Calculated properties

* H_i defect near the interface of nitrided SiO2 on the (11-20) face of 4H-SiC, d = 2.3 Å from interface 1 into a-SiO2, bonding: 1 N (q = +1), 1 Si (q = -1): HSE06 hybrid DFT (remark: one site in one model; its depth differs with its charge) net spin magnetic moment in charge state +1 0.00 Bohr magnetons, nearest-neighbor distance of the H atom, to N, charge state +1 1.024 Å, IAO atomic charge of H for the defect in charge state +1 0.33 e